transition-state theory on optB88-vdW//r²SCAN+rVV10 gives H2 adsorbed on a full inhibitor layer of diethyl sulfide (bound by Et2S → C2H5S* + C2H5*; 2.6 per nm²) on bare Mo(110) (1.54 nm² cell) (remark: r2SCAN+rVV10 missed its lab check on layers' densities and losses; the reference surface relaxed to a lower form) a Arrhenius activation energy of molecular desorption (250 °C) of 0.00 eV, a log10 of the rate constant of molecular desorption in s⁻¹ (150 °C) of 11.7, a log10 of the rate constant of molecular desorption in s⁻¹ (250 °C) of 11.8, a log10 of the rate constant of molecular desorption in s⁻¹ (350 °C) of 11.7 and a log10 of the rate constant of molecular desorption in s⁻¹ (450 °C) of 11.7. ωB97X-D3(BJ) predicts that the gas-phase addition of H2 to RuO4 to form RuH(O)3(OH) (remark: a species has a lower, rearranged form) has a Hirshfeld charge on the Ru in the product of 0.94 e. PBE0-D3(BJ)//ωB97X-D3(BJ) predicts that the gas-phase oxidative addition MoCp2 + CH4 → MoH(CH3)Cp2 (remark: the same calculation in ωB97M-V missed its lab check on transition metals' reaction enthalpies) has a reaction enthalpy at 298 K of -14.7 kJ/mol. PBEsol ΔSCF on r²SCAN+rVV10 geometries gives a C atom (in C3H9Si; bonded to 3 H and Si; one of 3 alike) of the adsorbed product of the step O-H* + SiMe3(NMe2) → O-SiMe3* + HNMe2 on α-quartz SiO2(10-10) with 7.6 vicinal silanols per nm² (coverage 0.76 per nm²) (remark: not checked against measurements; the product may have lower forms) a core-level C 1s binding-energy shift (relative to C bonded to 3 H and Si in gaseous SiMe3(NMe2)) of -0.25 eV. r²SCAN+rVV10//rev-vdW-DF2 gives WSi2(s) formation via WCl5(g) + 9/4 Si2H6(g) → WSi2(s) + 5/2 SiCl2(g) + 27/4 H2(g) (remark: this method missed its lab check, putting depositions too far uphill) an electronic reaction energy of -0.66 eV, a reaction free energy with each gas at 1 bar (200 °C) of -4.26 eV, a reaction free energy with each gas at 1 bar (300 °C) of -4.92 eV and a reaction free energy with each gas at 1 bar (400 °C) of -5.60 eV. RPBE//rev-vdW-DF2 gives the reaction RuCl4* + Al* → RuCl3* + AlCl* on Ru(0001) (remark: this method puts whole depositions too far uphill) a reaction energy (each species adsorbed separately) of -0.71 eV. ωB97M-V without VV10//ωB97X-D3(BJ) predicts that gaseous TiCl2(NH3) (name: amminedichlorotitanium) has a dipole moment of 5.64 D. rev-vdW-DF2 predicts that Al(Me-amd)Cl2 adsorbed on Al/Ni-terminated NiAl(110) (Me-amd: N,N'-dimethylacetamidinate) has a Al-N bond length within the adsorbate of 1.91 Å and a longest Al-Cl bond length within the adsorbate of 2.24 Å.